Relaxed structures from a DFT study of the etch step *Zr + *OH + HF(g) + NH3(g) → *Zr-F + H2O(g) + NH3(g) (HF turning OH into H2O, with NH3 as the proton's relay) on hydroxylated monoclinic ZrO2(-111), with 2.3 terminal OH, 2.3 bridging OH and 2.3 H2O per nm²

They can include metastable forms, forms that only their symmetry keeps from distorting, and reference structures, such as a clean host or a free molecule. Many lattices were held, and may come from another functional. Learned potentials proposed many of the starting structures, and made any amorphous part.

A slab (1 F, 28 H, 1 N, 84 O and 36 Zr atoms), relaxed in r2SCAN+rVV10 with the first 54 atoms held:
150
Lattice="11.9703 0 0 -4.9808 11.1149 0 0 0 27.5" pbc="T T F"
H 5.86 0.413 6.001
H 0.212 4.119 6
H 6.529 7.819 6
H 2.756 1.686 6.136
H 9.077 5.382 6.142
H 3.428 9.094 6.138
O 3.111 2.58 6.241
H 2.304 3.185 6.204
O -2.541 6.278 6.242
H 8.622 6.88 6.203
O 3.781 9.988 6.242
H 2.974 10.592 6.203
O 6.649 0.411 6.551
O 0.999 4.117 6.552
O 7.317 7.815 6.551
H 7.423 2.475 6.791
H 1.771 6.178 6.792
H -3.879 9.885 6.791
O 7.936 3.178 7.227
O 2.284 6.882 7.227
O -3.366 10.587 7.227
O 10.723 0.509 7.805
O 5.073 4.215 7.805
O -0.578 7.92 7.805
O 4.259 0.51 7.94
O -1.391 4.214 7.941
O 4.928 7.92 7.941
Zr 9.599 2.321 8.351
Zr 3.822 2.596 8.441
Zr 3.948 6.026 8.35
Zr -1.828 6.301 8.441
Zr -1.702 9.731 8.35
Zr 4.492 10.006 8.441
O 8.315 0.715 8.514
O 2.665 4.42 8.515
O -2.986 8.125 8.513
Zr 6.312 0.16 8.611
O 1.773 2 8.565
Zr 0.662 3.865 8.612
O 8.094 5.705 8.568
Zr 6.982 7.569 8.611
O 2.442 9.41 8.565
Zr 0.514 0.441 8.912
Zr 6.833 4.146 8.912
Zr 1.183 7.851 8.911
O 5.869 2.146 9.228
O 0.219 5.851 9.228
O 6.539 9.556 9.228
O -0.573 2.288 9.497
O 5.747 5.994 9.497
O 0.096 9.698 9.497
O 8.567 3.174 9.825
O 2.917 6.88 9.825
O -2.733 10.584 9.825
O 3.773 2.908 10.488
O -1.869 6.614 10.493
O 4.449 10.307 10.492
O 6.677 0.199 10.871
O 1.028 3.907 10.877
O 7.347 7.62 10.885
O 0.221 0.328 11.048
O 6.539 4.047 11.053
O 0.891 7.745 11.05
Zr 5.52 2.048 11.391
Zr -0.129 5.749 11.398
Zr 6.193 9.449 11.393
O 4.246 0.455 11.627
O -1.4 4.159 11.627
O 4.916 7.869 11.644
Zr -0.256 2.347 11.654
Zr 6.06 6.066 11.707
Zr 0.414 9.755 11.658
Zr 8.588 3.564 11.838
Zr -2.707 10.965 11.84
O 9.744 1.733 11.851
O 4.09 5.445 11.868
Zr 2.943 7.266 11.855
O -1.56 9.141 11.86
Zr 8.465 0.155 12.064
Zr 2.82 3.857 12.077
Zr -2.829 7.553 12.08
O 1.788 1.854 12.43
O 8.117 5.575 12.426
O 2.462 9.275 12.438
O 7.31 2.006 12.594
O 1.668 5.711 12.612
O -3.995 9.406 12.636
O 4.548 2.971 12.976
O -1.097 6.654 12.995
O 5.24 10.386 12.992
O -0.226 2.742 13.684
O 6.1 6.453 13.733
O 0.434 10.155 13.679
O 8.937 3.621 13.983
O -2.377 11.028 13.991
O 3.299 7.358 14.05
O 8.12 0.078 14.204
O 2.435 3.73 14.236
O -3.164 7.471 14.247
Zr 1.521 1.755 14.561
Zr 7.828 5.461 14.561
Zr 2.178 9.186 14.576
O 0.9 7.623 14.8
O 0.252 0.189 14.871
Zr 7.675 2.042 14.852
O 6.574 3.881 14.865
Zr 2.059 5.746 14.858
Zr -3.627 9.439 14.854
O 5.68 1.462 14.987
Zr 4.518 3.302 15.015
Zr -1.106 7.016 15.036
Zr 5.189 10.744 14.999
O 0.067 5.178 15.078
O 6.36 8.901 15.149
Zr -1.264 3.604 15.152
Zr -0.6 11.004 15.16
Zr 5.026 7.302 15.323
O 4.103 5.312 15.404
O 9.725 1.705 15.54
O -1.59 9.107 15.562
O 3.254 1.682 15.702
O -2.365 5.4 15.684
O 3.929 9.22 15.679
O 0.353 2.632 16.303
O 6.841 6.335 16.263
O 1.053 10.11 16.285
H 7.414 6.942 16.746
H 1.578 10.804 16.723
H 0.891 3.254 16.812
O 7.355 1.819 16.931
O 1.872 5.892 16.925
O -3.834 9.397 17.033
H 11.203 0.965 17.11
O 5.238 3.37 17.22
H 0.546 6.661 17.232
O -0.337 7.181 17.208
H -0.063 8.112 17.231
H 6.939 10.706 17.199
O 11.028 0.017 17.266
H 6.061 2.788 17.262
H 5.558 4.282 17.301
H 8.167 1.845 17.447
H 2.693 6.097 17.392
F 4.526 7.177 17.353
H -2.942 9.385 17.401
H 6.986 8.874 18.036
H 5.437 8.038 18.161
N 6.109 8.72 18.639
H 5.655 9.634 18.689
H 6.354 8.394 19.567

A slab (1 F, 28 H, 1 N, 84 O and 36 Zr atoms), relaxed in r2SCAN+rVV10 with the first 54 atoms held:
150
Lattice="11.9703 0 0 -4.9808 11.1149 0 0 0 27.5" pbc="T T F"
H 5.86 0.413 6.001
H 0.212 4.119 6
H 6.529 7.819 6
H 2.756 1.686 6.136
H 9.077 5.382 6.142
H 3.428 9.094 6.138
O 3.111 2.58 6.241
H 2.304 3.185 6.204
O -2.541 6.278 6.242
H 8.622 6.88 6.203
O 3.781 9.988 6.242
H 2.974 10.592 6.203
O 6.649 0.411 6.551
O 0.999 4.117 6.552
O 7.317 7.815 6.551
H 7.423 2.475 6.791
H 1.771 6.178 6.792
H -3.879 9.885 6.791
O 7.936 3.178 7.227
O 2.284 6.882 7.227
O -3.366 10.587 7.227
O 10.723 0.509 7.805
O 5.073 4.215 7.805
O -0.578 7.92 7.805
O 4.259 0.51 7.94
O -1.391 4.214 7.941
O 4.928 7.92 7.941
Zr 9.599 2.321 8.351
Zr 3.822 2.596 8.441
Zr 3.948 6.026 8.35
Zr -1.828 6.301 8.441
Zr -1.702 9.731 8.35
Zr 4.492 10.006 8.441
O 8.315 0.715 8.514
O 2.665 4.42 8.515
O -2.986 8.125 8.513
Zr 6.312 0.16 8.611
O 1.773 2 8.565
Zr 0.662 3.865 8.612
O 8.094 5.705 8.568
Zr 6.982 7.569 8.611
O 2.442 9.41 8.565
Zr 0.514 0.441 8.912
Zr 6.833 4.146 8.912
Zr 1.183 7.851 8.911
O 5.869 2.146 9.228
O 0.219 5.851 9.228
O 6.539 9.556 9.228
O -0.573 2.288 9.497
O 5.747 5.994 9.497
O 0.096 9.698 9.497
O 8.567 3.174 9.825
O 2.917 6.88 9.825
O -2.733 10.584 9.825
O 3.773 2.908 10.487
O -1.869 6.611 10.491
O 4.448 10.307 10.496
O 6.678 0.199 10.873
O 1.028 3.906 10.876
O 7.347 7.627 10.89
O 0.221 0.327 11.049
O 6.537 4.046 11.055
O 0.89 7.745 11.051
Zr 5.523 2.05 11.391
Zr -0.126 5.745 11.395
Zr 6.186 9.452 11.393
O 4.245 0.455 11.618
O -1.4 4.158 11.63
O 4.914 7.87 11.645
Zr -0.258 2.347 11.655
Zr 6.059 6.068 11.718
Zr 0.414 9.755 11.657
O 9.743 1.731 11.849
Zr 8.586 3.562 11.838
Zr -2.702 10.974 11.835
O 4.091 5.444 11.875
Zr 2.944 7.266 11.857
O -1.564 9.143 11.862
Zr 8.464 0.156 12.072
Zr 2.82 3.854 12.075
Zr -2.826 7.547 12.072
O 1.783 1.856 12.429
O 8.12 5.573 12.42
O 2.46 9.277 12.438
O 7.311 2.003 12.593
O 1.667 5.709 12.608
O -3.996 9.411 12.649
O 4.539 2.956 12.975
O -1.096 6.654 12.989
O 5.248 10.387 13.004
O -0.234 2.726 13.688
O 6.11 6.466 13.74
O 0.428 10.16 13.679
O 8.939 3.622 13.986
O -2.378 11.037 13.981
O 3.292 7.36 14.052
O 8.117 0.083 14.21
O 2.427 3.728 14.232
O -3.161 7.466 14.236
Zr 1.519 1.76 14.569
Zr 7.824 5.46 14.558
Zr 2.175 9.184 14.572
O 6.564 3.874 14.816
O 0.89 7.625 14.793
Zr -3.636 9.439 14.804
O 0.263 0.183 14.924
Zr 7.674 2.046 14.859
Zr 2.057 5.748 14.851
O 5.683 1.458 15.01
Zr 4.516 3.307 15.012
Zr -1.111 7.011 15.029
Zr 5.187 10.742 15.018
O 0.056 5.183 15.061
Zr -1.264 3.606 15.155
O 6.382 8.906 15.193
Zr -0.605 11.011 15.16
O 4.093 5.31 15.383
Zr 5.019 7.308 15.36
O 9.728 1.704 15.546
O -1.624 9.118 15.569
O 3.252 1.683 15.702
O -2.37 5.404 15.691
O 3.927 9.221 15.662
O 0.363 2.659 16.298
O 6.807 6.275 16.255
O 1.032 10.088 16.289
H 0.899 3.293 16.796
H 1.56 10.757 16.754
O 7.37 1.92 16.939
O 1.857 5.879 16.916
H 7.305 6.741 16.933
H 11.027 0.976 17.142
O -3.724 9.375 17.101
O 5.237 3.426 17.203
H 0.539 6.659 17.224
O -0.333 7.199 17.198
H -0.029 8.122 17.202
O 10.916 0.019 17.297
H 6.073 2.863 17.258
H 5.532 4.349 17.263
F 4.518 7.173 17.325
H 6.848 10.797 17.291
H 2.676 6.096 17.384
H -2.813 9.218 17.386
H 8.173 1.93 17.469
H 7.551 8.942 17.793
H 5.724 7.971 18.313
N 6.486 8.499 18.765
H 6.064 9.353 19.121
H 6.806 7.963 19.565

A slab (1 F, 28 H, 1 N, 84 O and 36 Zr atoms), relaxed in r2SCAN+rVV10 with the first 54 atoms held:
150
Lattice="11.9703 0 0 -4.9808 11.1149 0 0 0 27.5" pbc="T T F"
H 5.86 0.413 6.001
H 0.212 4.119 6
H 6.529 7.819 6
H 2.756 1.686 6.136
H 9.077 5.382 6.142
H 3.428 9.094 6.138
O 3.111 2.58 6.241
H 2.304 3.185 6.204
O -2.541 6.278 6.242
H 8.622 6.88 6.203
O 3.781 9.988 6.242
H 2.974 10.592 6.203
O 6.649 0.411 6.551
O 0.999 4.117 6.552
O 7.317 7.815 6.551
H 7.423 2.475 6.791
H 1.771 6.178 6.792
H -3.879 9.885 6.791
O 7.936 3.178 7.227
O 2.284 6.882 7.227
O -3.366 10.587 7.227
O 10.723 0.509 7.805
O 5.073 4.215 7.805
O -0.578 7.92 7.805
O 4.259 0.51 7.94
O -1.391 4.214 7.941
O 4.928 7.92 7.941
Zr 9.599 2.321 8.351
Zr 3.822 2.596 8.441
Zr 3.948 6.026 8.35
Zr -1.828 6.301 8.441
Zr -1.702 9.731 8.35
Zr 4.492 10.006 8.441
O 8.315 0.715 8.514
O 2.665 4.42 8.515
O -2.986 8.125 8.513
Zr 6.312 0.16 8.611
O 1.773 2 8.565
Zr 0.662 3.865 8.612
O 8.094 5.705 8.568
Zr 6.982 7.569 8.611
O 2.442 9.41 8.565
Zr 0.514 0.441 8.912
Zr 6.833 4.146 8.912
Zr 1.183 7.851 8.911
O 5.869 2.146 9.228
O 0.219 5.851 9.228
O 6.539 9.556 9.228
O -0.573 2.288 9.497
O 5.747 5.994 9.497
O 0.096 9.698 9.497
O 8.567 3.174 9.825
O 2.917 6.88 9.825
O -2.733 10.584 9.825
O 3.769 2.876 10.493
O -1.881 6.601 10.499
O 4.443 10.297 10.493
O 6.67 0.197 10.886
O 1.02 3.905 10.877
O 7.347 7.608 10.882
O 0.221 0.329 11.048
O 6.543 4.037 11.047
O 0.889 7.747 11.051
Zr 5.518 2.04 11.398
Zr -0.138 5.755 11.407
Zr 6.192 9.449 11.399
O 4.253 0.455 11.693
Zr -0.258 2.342 11.652
O -1.404 4.162 11.658
Zr 6.067 6.05 11.66
O 4.925 7.864 11.667
Zr 0.409 9.755 11.7
O 9.732 1.732 11.829
Zr 8.59 3.556 11.842
O 4.085 5.439 11.818
Zr 2.938 7.254 11.838
O -1.568 9.147 11.841
Zr -2.709 10.961 11.849
Zr 8.472 0.142 12.071
Zr 2.817 3.861 12.067
Zr -2.826 7.554 12.092
O 1.784 1.854 12.441
O 2.469 9.262 12.437
O 8.107 5.561 12.45
O 7.307 1.992 12.619
O 1.657 5.711 12.607
O -3.985 9.406 12.621
O 4.584 3.024 12.978
O -1.076 6.72 12.997
O 5.244 10.409 12.983
O -0.271 2.682 13.681
O 6.059 6.372 13.697
O 0.423 10.051 13.743
O 8.9 3.596 13.993
O 3.261 7.296 13.997
O -2.386 11.02 14.033
O 8.12 0.027 14.226
O 2.461 3.764 14.197
O -3.198 7.434 14.25
Zr 1.475 1.762 14.572
Zr 7.822 5.442 14.592
Zr 2.186 9.132 14.559
Zr 7.665 2.006 14.842
O 0.244 0.179 14.938
O 0.006 5.156 14.921
Zr 2.01 5.715 14.875
Zr -3.624 9.421 14.869
O 5.644 1.447 14.954
Zr 4.509 3.314 15.011
O 6.577 3.868 14.99
O 0.942 7.582 15.036
O 6.343 8.868 14.965
Zr 5.188 10.699 15.026
Zr -1.13 6.998 15.066
Zr -1.284 3.573 15.163
Zr 5.05 7.273 15.17
Zr -0.649 11.015 15.244
O -1.574 9.041 15.536
O 9.697 1.672 15.556
O 3.231 1.766 15.643
O 4.065 5.375 15.573
O -2.398 5.365 15.688
O 3.949 9.082 15.681
O 0.391 2.73 16.263
O 6.724 6.429 16.278
O 1.24 10.181 16.295
H 1.715 10.99 16.614
H 0.909 3.47 16.655
H 7.238 7.138 16.706
O 7.291 1.585 16.909
O 1.65 5.22 16.896
O -3.939 9.213 16.947
H 6.033 2.586 17.245
O 5.886 10.744 17.249
H 11.22 0.529 17.317
O 5.206 3.168 17.265
H 0.249 6.142 17.279
O -0.522 6.774 17.261
H 0.953 9.465 17.345
H 6.691 10.146 17.306
H 8.089 1.582 17.449
H 5.533 4.059 17.456
H 2.432 5.23 17.458
H -3.144 9.063 17.468
N 3.901 0.051 17.584
H -0.15 7.604 17.642
H 2.897 0.089 17.739
H 4.268 0.941 17.918
H -0.684 10.407 18.141
F 0.615 8.95 18.212

A slab (1 F, 28 H, 1 N, 84 O and 36 Zr atoms), relaxed in r2SCAN+rVV10 with the first 54 atoms held:
150
Lattice="11.9703 0 0 -4.9808 11.1149 0 0 0 27.5" pbc="T T F"
H 5.86 0.413 6.001
H 0.212 4.119 6
H 6.529 7.819 6
H 2.756 1.686 6.136
H 9.077 5.382 6.142
H 3.428 9.094 6.138
O 3.111 2.58 6.241
H 2.304 3.185 6.204
O -2.541 6.278 6.242
H 8.622 6.88 6.203
O 3.781 9.988 6.242
H 2.974 10.592 6.203
O 6.649 0.411 6.551
O 0.999 4.117 6.552
O 7.317 7.815 6.551
H 7.423 2.475 6.791
H 1.771 6.178 6.792
H -3.879 9.885 6.791
O 7.936 3.178 7.227
O 2.284 6.882 7.227
O -3.366 10.587 7.227
O 10.723 0.509 7.805
O 5.073 4.215 7.805
O -0.578 7.92 7.805
O 4.259 0.51 7.94
O -1.391 4.214 7.941
O 4.928 7.92 7.941
Zr 9.599 2.321 8.351
Zr 3.822 2.596 8.441
Zr 3.948 6.026 8.35
Zr -1.828 6.301 8.441
Zr -1.702 9.731 8.35
Zr 4.492 10.006 8.441
O 8.315 0.715 8.514
O 2.665 4.42 8.515
O -2.986 8.125 8.513
Zr 6.312 0.16 8.611
O 1.773 2 8.565
Zr 0.662 3.865 8.612
O 8.094 5.705 8.568
Zr 6.982 7.569 8.611
O 2.442 9.41 8.565
Zr 0.514 0.441 8.912
Zr 6.833 4.146 8.912
Zr 1.183 7.851 8.911
O 5.869 2.146 9.228
O 0.219 5.851 9.228
O 6.539 9.556 9.228
O -0.573 2.288 9.497
O 5.747 5.994 9.497
O 0.096 9.698 9.497
O 8.567 3.174 9.825
O 2.917 6.88 9.825
O -2.733 10.584 9.825
O 3.769 2.879 10.494
O -1.883 6.594 10.497
O 4.442 10.294 10.494
O 6.671 0.198 10.887
O 1.021 3.904 10.877
O 7.344 7.608 10.881
O 0.222 0.329 11.047
O 6.542 4.036 11.046
O 0.889 7.746 11.051
Zr 5.518 2.041 11.399
Zr -0.135 5.75 11.402
Zr 6.19 9.45 11.398
O 4.254 0.455 11.687
Zr -0.257 2.339 11.652
O -1.401 4.161 11.666
Zr 6.064 6.048 11.661
O 4.924 7.864 11.674
Zr 0.409 9.755 11.699
O 9.73 1.733 11.828
Zr 8.589 3.556 11.842
O 4.083 5.44 11.821
Zr 2.936 7.257 11.841
O -1.569 9.144 11.837
Zr -2.705 10.962 11.849
Zr 8.47 0.143 12.074
Zr 2.818 3.86 12.071
Zr -2.83 7.554 12.084
O 1.787 1.855 12.441
O 8.103 5.559 12.449
O 2.467 9.264 12.443
O 7.308 1.997 12.62
O 1.657 5.709 12.606
O -3.985 9.406 12.618
O 4.581 3.023 12.98
O -1.075 6.721 12.989
O 5.248 10.415 12.982
O -0.269 2.66 13.682
O 6.054 6.365 13.699
O 0.413 10.046 13.739
O 8.901 3.606 13.998
O 3.245 7.295 14.005
O -2.383 11.024 14.031
O 8.12 0.03 14.226
O 2.46 3.759 14.208
O -3.2 7.426 14.237
Zr 1.486 1.752 14.573
Zr 7.818 5.447 14.596
Zr 2.17 9.142 14.576
Zr 7.664 2.009 14.847
O 0.005 5.144 14.897
Zr 2.008 5.716 14.876
Zr -3.624 9.42 14.857
O 0.25 0.174 14.953
O 5.644 1.45 14.954
Zr 4.509 3.309 15.017
O 6.575 3.873 14.99
Zr -1.123 7.008 15.039
O 6.339 8.865 14.952
Zr 5.188 10.696 15.025
Zr -1.281 3.566 15.147
O 0.924 7.575 15.057
Zr 5.044 7.274 15.169
Zr -0.637 11.005 15.263
O -1.587 9.038 15.51
O 9.701 1.671 15.553
O 4.059 5.373 15.577
O 3.234 1.756 15.658
O -2.4 5.372 15.72
O 3.95 9.084 15.678
O 0.388 2.731 16.27
O 6.725 6.444 16.278
O 1.235 10.178 16.268
H 1.711 10.981 16.587
H 0.908 3.459 16.668
H 7.23 7.176 16.68
O 7.297 1.623 16.912
O 1.635 5.327 16.923
O -3.943 9.152 16.934
O 5.892 10.723 17.25
H 11.239 0.502 17.32
H 6.033 2.601 17.253
O 5.203 3.181 17.267
H 0.325 6.247 17.292
O -0.572 6.711 17.264
H 6.688 10.115 17.301
H -3.135 9.029 17.443
H 8.09 1.601 17.459
H 5.526 4.074 17.451
H 2.417 5.363 17.484
H -1.205 6.076 17.62
H 1.051 9.444 17.577
N -1.067 11.113 17.602
H 2.913 0.007 17.779
H 4.266 0.89 17.945
H -0.634 10.362 18.146
F 0.84 9.155 18.488

A slab (1 F, 23 H, 83 O and 36 Zr atoms), relaxed in r2SCAN+rVV10 with the first 54 atoms held:
143
Lattice="11.9703 0 0 -4.9808 11.1149 0 0 0 27.5" pbc="T T F"
H 5.86 0.413 6.001
H 0.212 4.119 6
H 6.529 7.819 6
H 2.756 1.686 6.136
H 9.077 5.382 6.142
H 3.428 9.094 6.138
O 3.111 2.58 6.241
H 2.304 3.185 6.204
O -2.541 6.278 6.242
H 8.622 6.88 6.203
O 3.781 9.988 6.242
H 2.974 10.592 6.203
O 6.649 0.411 6.551
O 0.999 4.117 6.552
O 7.317 7.815 6.551
H 7.423 2.475 6.791
H 1.771 6.178 6.792
H -3.879 9.885 6.791
O 7.936 3.178 7.227
O 2.284 6.882 7.227
O -3.366 10.587 7.227
O 10.723 0.509 7.805
O 5.073 4.215 7.805
O -0.578 7.92 7.805
O 4.259 0.51 7.94
O -1.391 4.214 7.941
O 4.928 7.92 7.941
Zr 9.599 2.321 8.351
Zr 3.822 2.596 8.441
Zr 3.948 6.026 8.35
Zr -1.828 6.301 8.441
Zr -1.702 9.731 8.35
Zr 4.492 10.006 8.441
O 8.315 0.715 8.514
O 2.665 4.42 8.515
O -2.986 8.125 8.513
Zr 6.312 0.16 8.611
O 1.773 2 8.565
Zr 0.662 3.865 8.612
O 8.094 5.705 8.568
Zr 6.982 7.569 8.611
O 2.442 9.41 8.565
Zr 0.514 0.441 8.912
Zr 6.833 4.146 8.912
Zr 1.183 7.851 8.911
O 5.869 2.146 9.228
O 0.219 5.851 9.228
O 6.539 9.556 9.228
O -0.573 2.288 9.497
O 5.747 5.994 9.497
O 0.096 9.698 9.497
O 8.567 3.174 9.825
O 2.917 6.88 9.825
O -2.733 10.584 9.825
O 3.779 2.923 10.486
O -1.86 6.615 10.483
O 4.448 10.315 10.502
O 6.684 0.202 10.88
O 1.032 3.909 10.876
O 7.346 7.637 10.889
O 0.22 0.331 11.047
O 6.532 4.044 11.058
O 0.89 7.749 11.052
Zr 5.526 2.054 11.389
Zr -0.117 5.742 11.394
Zr 6.174 9.455 11.384
O 4.245 0.452 11.567
O -1.404 4.157 11.602
O 4.907 7.87 11.621
Zr -0.266 2.354 11.659
Zr 6.06 6.076 11.73
Zr 0.41 9.759 11.664
Zr 8.584 3.57 11.838
Zr -2.69 11.002 11.819
O 9.743 1.729 11.868
O 4.103 5.441 11.91
Zr 2.943 7.27 11.863
O -1.562 9.149 11.889
Zr 8.461 0.157 12.09
Zr 2.82 3.85 12.08
Zr -2.814 7.533 12.052
O 1.77 1.872 12.421
O 8.115 5.579 12.404
O 2.449 9.285 12.441
O 7.313 2.002 12.598
O 1.673 5.71 12.603
O -3.993 9.425 12.632
O 4.503 2.879 12.987
O -1.102 6.622 12.981
O 5.255 10.362 13.023
O -0.226 2.77 13.694
O 6.145 6.556 13.742
O 0.423 10.226 13.694
O -2.357 11.082 13.948
O 8.955 3.649 13.975
O 3.296 7.385 14.055
O 8.098 0.086 14.224
O 2.43 3.745 14.241
O -3.141 7.469 14.202
Zr 1.526 1.784 14.567
O 6.517 3.89 14.617
Zr 7.824 5.469 14.557
Zr 2.177 9.189 14.569
O 0.854 7.648 14.698
Zr -3.637 9.46 14.693
Zr 7.679 2.09 14.841
Zr 2.058 5.778 14.845
O 0.284 0.2 14.948
Zr 4.53 3.335 15.015
Zr -1.122 7.015 15.029
Zr 5.195 10.765 15.036
O 0.065 5.198 15.113
O 5.734 1.469 15.208
Zr -1.273 3.613 15.177
Zr -0.622 11.028 15.191
O 4.097 5.333 15.353
Zr 5.043 7.33 15.399
O 6.474 8.945 15.371
O 9.741 1.675 15.469
O -1.774 9.194 15.625
O 3.253 1.696 15.701
O -2.362 5.421 15.671
O 3.943 9.226 15.659
O 6.809 6.263 16.217
O 0.35 2.635 16.315
O 0.968 9.974 16.299
O 7.679 2.791 16.818
H 0.88 3.246 16.844
O 1.929 6.107 16.881
H 1.49 10.496 16.919
H 7.108 6.388 17.12
H 11.298 0.781 17.243
H 6.222 3.276 17.196
O 5.254 3.58 17.17
H 0.576 6.805 17.186
O -0.339 7.268 17.151
H -0.13 8.216 17.197
O 10.712 0.005 17.324
H 5.27 4.542 17.291
H 2.746 6.339 17.347
F 4.585 7.144 17.333
H 8.318 2.422 17.433
H 6.255 10.399 17.694
